Within PBEsol+DMFT, NiLaSb2 (space group P4/nmm, No. 129) ((110)-plane biaxial strain: -0.5%) is found to have a largest lasting moment of a d shell in the paramagnet of 0.076 μB, a largest instantaneous moment of a d shell of 0.956 μB and a mass enhancement of the quasiparticles of 1.198.
Within r2SCAN, VPt (space group P4/mmm) (remark: without LO-TO splitting) is found to have a highest zone-center phonon frequency of 231 cm-1.
Within HSEsol, In3Al2GaP5Bi (space group Cm, No. 8) is found to have a calculated band gap of 0.74 eV.
Within PBEsol, ZrPd2O6 (space group P-31m) (-0.5% uniaxial strain along [1-100]) (remark: doubtful) is found to have a static dielectric constant of 23.0.
Within HSE06, Ti4Ru (space group I4/m) (on the lattice of Zr4Ru) is found to have a density of states within about 0.2 eV of the Fermi level of 0.933 states/eV per atom.
Within MACE-MPA-0 (machine-learned potential), Mo2CuYO8 (space group P-1, No. 2) is found to have a bulk modulus of 78 GPa.
Within MACE-MPA-0 (machine-learned potential), ScSbO4 (space group Cmmm, No. 65) is found to have a bulk modulus of 161 GPa.
SnSr2BaO (space group P4/mmm, No. 123) was studied in PET-OMAD-S (machine-learned potential), where its transverse speed of sound in a polycrystal equals 2.446 km/s and its elastic Debye temperature equals 264.1 K.
Within PBE0, ZnLiKSe2 (space group I-4m2, No. 119) (keeping the KLiZnS2 lattice) is found to have a calculated band gap of 3.93 eV.
ordered Mg0.5Zn0.5S (space group R-3m, No. 166) was studied in SevenNet-0 (machine-learned potential), where its lowest optical phonon at the zone centre (negative if imaginary) equals 73.13 cm⁻¹.
NbSiP (space group P4/nmm, No. 129) (strained +1.5% in shear between [001] and [110]) was studied in PBEsol, where its calculated band gap equals 0.00 eV.
Hg3SSe2 (space group P3m1, No. 156) was studied in M06-2X, where its calculated band gap equals 2.40 eV.